Calculated properties

MACE-MPA-0 (machine-learned potential) gives C₆Hf₃Si₂W (space group P3m1, #156) a softest optical mode frequency at q = 0 (negative if unstable) of 24.18 cm-1. r²SCAN+D3(BJ) gives Se₅Ta₃Te (space group Cm, #8) a formation energy per atom of -0.83 eV/atom. vdW-DF2 predicts that RuSn₈ (space group P-62m, #189) has a density of states within about 0.2 eV of the Fermi energy of 0.748 states/eV per atom. HSE06 predicts that AgAlCuInTe₄ (space group I-4, #82) has a calculated band gap of 1.02 eV. HSE06 gives Fe₄Si₃Ti (space group P4/mmm, #123) a calculated band gap of 1.10 eV. HSE06 predicts that Mn₇Nb₆ (space group R-3m, #166) has a density of states within about 0.4 eV of the Fermi energy of 0.756 states/eV per atom. HSE06 predicts that O₄TiV (space group I4₁md, #109) (+1% uniaxial deformation along [100]) has a maximum local spin moment of 1.006 μ_B. MACE-MPA-0 (machine-learned potential) gives Ge₂La₃Sn₄ (space group C2/m, #12) a V/N of 28.1 Å³ per atom. r2SCAN predicts that α-MoB2 (space group P6/mmm) (-1.5% biaxial strain in the (11-20) plane) has a density of states within about 0.2 eV of the Fermi energy of 0.460 states/eV per atom, an average electron speed at the Fermi level of 6.878 10⁵ m/s, an E_strain of 8.026 meV per atom and an avg. in-plane stress (+ = tension) of -10.12 GPa. WC predicts that GaNOZn (space group Pca2₁, #29) (-1.5% uniaxial deformation along [100]) has a calculated band gap of 1.31 eV. PBEsol predicts that AsCuSe₄ (space group I4₁md, #109) has a density ρ of 5.761 g/cm3, an average nearest-neighbor distance of 2.412 angstrom, a unit-cell parameter a of 8.444 angstrom, a c-axis lattice parameter of 7.348 angstrom and a minimum Cu–neighbor distance d_min of 2.386 angstrom. PET-MAD-S 1.6 (machine-learned potential) gives RbLiPtF6 (space group P-31m) a highest Gamma-point phonon wavenumber of the calculated cell of 474.5 cm-1 and an E − E(P312 ordering) of 621.1 meV per atom.